Computed values

Crystal, Space group, Method, Remark, Structural energy difference relative to the I-42d form [meV/atom]
GeS2, P63/mmc, MACE-MPA-0 (machine-learned potential), doubtful: it includes the strain energy of another functional's geometry, 468.5